Calculated properties

Task: estimate the r2SCAN result for the potassium lithium molybdenum oxide K₃LiMo₂O₈ (P3̄m1).
Answer: m_n* parallel to the (001) plane 6.0 mₑ and electron effective mass along c 14 mₑ

Task: estimate the r2SCAN result for Sr5Nb4O15 (P-3c1).
Answer: m_n* parallel to the (001) plane 1.2 mₑ and electron effective mass along c 14 mₑ